formula	symmetry	case	method	remark	result
GaSb	F-43m	under a constant hydrostatic pressure of 4 GPa, in tension along [111], other stresses relaxed, stress and strain counted from the hydrostatic state	HSE06 on r²SCAN geometries	on a coarse k-mesh that may miss the band edges	band gap at the r2SCAN maximum stress 0.00 eV
indium phosphide (InP)	F-43m	cleavage fracture on (100) planes, cleaved between atomic layers 1.48 Å apart, one surface P-terminated and the other In-terminated	r²SCAN	may depend on the slab's thickness; on a k-mesh that may miss the band edges	calculated band gap at large rigid separation 0.00 eV
quicklime (CaO)	Fm-3m	under uniaxial tension along [110], all other stress components relaxed	r²SCAN	on a k-mesh that may miss the band edges; past the first instability in r2SCAN	calculated band gap at 17.5% tensile strain 3.58 eV; calculated band gap at 20% tensile strain 3.51 eV; calculated band gap at 22.5% tensile strain 3.39 eV; calculated band gap at 25% tensile strain 3.18 eV; calculated band gap at 27.5% tensile strain 2.98 eV; calculated band gap at 30% tensile strain 2.79 eV
silica (SiO2)	P3121	cleavage fracture on (01-11) planes, α-quartz phase, O/O termination, interlayer spacing of 0.94 Å at the cut	r²SCAN	the indices depend on the axes' setting, which may be turned 180° about c from the usual one; on a k-mesh that may miss the band edges	calculated band gap at a rigid opening of 1.4 Å 1.43 eV; calculated band gap at a rigid opening of 1.9 Å 0.69 eV; calculated band gap at a rigid opening of 2.6 Å 0.24 eV; calculated band gap at a rigid opening of 3.6 Å 0.04 eV